Task: estimate the r2SCAN+U result for CrWCl6 in R3.
Answer: density 3.73 g/cm³ and energy above competing phases 1 meV/atom

Task: estimate the the RPA on formation and cohesion (on PBE's orbitals) result for Li8N2Se in I4_1md.
Answer: cohesive energy by the RPA 2.86 eV per atom and formation energy by the RPA -0.71 eV per atom

Q: What does PBE give for Cu2MoS4 in I-42m?
A: The net moment is 0.00 μB/atom.

Q: What does r2SCAN give for Mn3ReO6 in Pc?
A: The density is 6.94 g/cm³, the energy above competing phases is 104 meV/atom and the cohesive energy is 5.27 eV/atom.